First-principles data

According to ωB97X-D3(BJ), gaseous Si(O)HBr⁺ (doublet, cation of: bromohydridooxosilicon) (remark: the ion is at best metastable) has a Hirshfeld charge on Si of 0.75 e, a Hirshfeld charge on O of -0.04 e, a Hirshfeld charge on H of 0.06 e, a Hirshfeld charge on Br of 0.24 e, a Hirshfeld spin population on the Si atom of 0.05 and a Hirshfeld spin population on the O atom of 0.89.
According to ωB97X-D3(BJ), gaseous SiF3(NEt2) (name: (diethylamino)trifluorosilane) has a Hirshfeld charge on Si of 0.59 e, a Hirshfeld net atomic charge on each fluorine of -0.19 e and a Hirshfeld charge on the NEt2 ligand of -0.01 e.